| crystal | system | functional | remark | S–T gap E_singlet − E_triplet (without ZPVE) [eV] |
|---|---|---|---|---|
| gaseous MoH2Cl3⁺ | triplet, rearranged, cation of: trichlorodihydridomolybdenum | r2SCAN-D4//ωB97X-D3(BJ) | the singlet is spin-contaminated, so the true gap is probably about twice this | 0.29 |
| gaseous Nb(NtBu)⁺ | triplet, cation of: (tert-butylimido)niobium | PBE0-D3(BJ)//ωB97X-D3(BJ) | the singlet is spin-contaminated, so the true gap is probably about twice this | 0.30 |
| gaseous Ir(O2CH) | name: (formato)iridium | ωB97M-V//ωB97X-D3(BJ) | the singlet is spin-contaminated, so the true gap may differ much; a ground state's spin is unsure | 0.13 |
| gaseous MoO(NMe2)⁺ | triplet, cation of: (dimethylamido)oxomolybdenum | PBE0-D3(BJ)//ωB97X-D3(BJ) | the singlet is spin-contaminated, so the true gap may differ much | 0.23 |
| gaseous Ir(C2H4)⁺ | triplet, cation of: (ethylene)iridium | B2GP-PLYP-D3(BJ)//ωB97X-D3(BJ) | the singlet is spin-contaminated, so the true gap is probably about twice this | 0.27 |
| gaseous MoCpF | name: (cyclopentadienyl)fluoromolybdenum | PBE0-D3(BJ)//ωB97X-D3(BJ) | the singlet is spin-contaminated, so the true gap is probably about twice this | 0.20 |
| gaseous ZrF(OH) | name: fluoro(hydroxo)zirconium | r2SCAN-D4//ωB97X-D3(BJ) | the singlet is spin-contaminated, so the true gap may differ much; a ground state's spin is unsure | 0.10 |
| gaseous HfEt⁻ | triplet, anion of: ethylhafnium | PBE0-D3(BJ)//ωB97X-D3(BJ) | the singlet is spin-contaminated, so the true gap is probably about twice this; more diffuse functions might bind the anion more; the ion is at best metastable | 0.09 |